Calculated properties

Compound & Symmetry & measured & Method & Formation energy per atom [eV per atom] \\
\hline
CeHg$_3$Se$_2$F$_6$ & P321 & - & r2SCAN+D4 & -2.23 \\
Ca$_3$Tl$_8$O$_4$ & P-3m1 & - & DFT-r2SCAN & -1.41 \\
Zr$_3$Po$_3$Cl$_{14}$ & P-1 & - & HSE06+D3 & -1.60 \\
MgBeC & P6$_3$/mmc & - & DFT-r2SCAN & 0.03 \\
Cs2YSe6 & R-3 & - & r2SCAN+rVV10 & -1.07 \\
CoNbTe2 & Cmce & - & DFT-PBE & -0.38 \\
PaPtIn & P-62m & - & DFT-r2SCAN & -0.80 \\
RbAgTe & P63/mmc & - & r2SCAN+rVV10 & -0.75 \\
ThMgAlH & P-6m2 & - & DFT-r2SCAN & -0.26 \\
K2LiGaF6 & P4/mmm & - & DFT-r2SCAN & -3.07 \\
ScBeC & P-6m2 & - & DFT-PBEsol & -0.53 \\
Hg$_3$GeF$_6$ & R-3 & - & rev-vdW-DF2 & -1.79 \\
PrPdSi$_3$ & I4mm & - & DFT-r2SCAN & -0.67 \\
NaSCN & R3m & NaSCN (Pnma): formation enthalpy = -0.443 eV/atom & DFT-HSE06 & -0.32 \\
LiNiSb & R-3m & - & DFT-r2SCAN & -0.27 \\
NaAl2TaN4 & R-3m & - & DFT-r2SCAN & -1.25 \\
Pd2Te & Fm-3m & - & DFT-r2SCAN & -0.23 \\
Zr$_2$BC$_2$ & I4/mmm & - & DFT-r2SCAN & -0.72 \\
AcPdAu & P63/mmc & - & DFT-r2SCAN & -0.89 \\
LiPdH & I4$_1$22 & - & DFT-r2SCAN & -0.39 \\
BiAlO$_3$ & R3m & - & DFT-r2SCAN & -2.26 \\
Pd2CuGa & I4/mmm & - & DFT-r2SCAN & -0.50 \\
Cd3O2S & Cmc21 & - & DFT-HSE06 & -0.92 \\
chalcopyrite In$_{0.5}$Al$_{0.5}$As & - & - & DFT-HSE06 & -0.48 \\